Calculated properties

[HSE06] ferroelectric LiNbO3 [R3c], Sn on Nb's site (remark: a charge may not be stable; the host's gap is unsure; not checked against measurements): (+/2+) CTL above the VBM = 1.22 eV, (+/2+) CTL below the CBM = 3.91 eV
[r2SCAN+rVV10 with HSE06 band edges] stibnite antimony(III) sulfide, O interstitial (remark: a lower state may be missing): (0/4+) CTL above the VBM = 0.53 eV, (0/4+) CTL below the CBM = 1.30 eV, (2-/0) CTL above the VBM = 0.68 eV, (2-/0) CTL below the CBM = 1.15 eV
[r2SCAN] wurtzite GaN [P63mc], Sc on Ga's site next to interstitial N, net spin 2 μB at charge +1 and 1 μB at charge 0 (remark: this method missed its lab check): (0/+) CTL above the VBM = 0.88 eV, (0/+) CTL below the CBM = 1.48 eV
[HSE06] monoclinic hafnium dioxide, N–N defect pair (N_O–N_O), minimum-energy configuration at every charge state (remark: the spin is unsure; its two charges lie on unlike sites or axes; not checked against measurements): (2+/3+) CTL above the VBM = 2.09 eV, d(ET − EV)/dp, +3/+2 level = -5 meV/GPa, pressure coefficient of the (+3/+2) transition level relative to the conduction band, as depth below the CBM = 5 meV/GPa